{"compound": "beta-gallium oxide", "system": "vacancy-H pair (V_Ga–H_i), charge -2, at a 4-fold site of Ga, 4-fold site of Ga and a 4-fold site of Ga, C1 symmetry, local vibrational mode: the 2nd highest of 2, a bend or wag of H across its bond to O", "method": "r2SCAN meta-GGA", "harm. freq. [cm⁻¹]": 904, "harmonic wavenumber after ¹⁶O → ¹⁸O isotopic substitution of one oxygen atom 0.97 Å from the defect's hydrogen [cm⁻¹]": 898}